formula & space group & theory & result \\
\hline
InGaAl2N4 & P-42m & PET-OMat-S (machine-learned potential) & mean lattice thermal conductivity at 300 K 79.83 W/(m K); lattice thermal conductivity across the c axis at 300 K 86.86 W/(m K); lattice thermal conductivity along the c axis at 300 K 65.77 W/(m K); mean lattice thermal conductivity at 300 K with a single isotope of each element 81.44 W/(m K) \\
SrSe2 & C2/c & PET-MAD-S 1.6 (machine-learned potential) & mean lattice thermal conductivity at 300 K 1.656 W/(m K); mean lattice thermal conductivity at 300 K with a single isotope of each element 1.668 W/(m K) \\